- beta-silicon nitride (P63/m), Rh_i, net spin 1 μB at charge 0 and 0 μB at charge -1: r2SCAN (remark: such energies were too low in their lab check) vertical emission energy if radiative (electron capture at charge 0) 0.72 eV, vertical photoionization energy (electron release from charge -1) 2.94 eV, vertical emission energy if radiative (hole capture at charge -1) 2.05 eV, vertical photoionization energy (hole release from charge 0) 4.27 eV